Within GFN1-xTB (tight binding), SnSi5C3Ge3 in Cm, no. 8 is found to have a density of states within about 0.4 eV of the Fermi level of 0.214 states/eV per atom.

Within PBE, TeSe in P4/mmm is found to have a density of states within about 0.2 eV of the Fermi level of 0.557 states/eV per atom and a mean Fermi velocity of 14.16 10⁵ m/s.

Within rigid-ion Morse (force field), ordered Ba0.5Sr0.5Zr0.5Ti0.5O3 in F-43m, no. 216 is found to have a bulk modulus of 171 GPa.

Ga3AsP2 in Cc, no. 9 was studied in PBEsol, where its formation energy equals -0.38 eV per atom.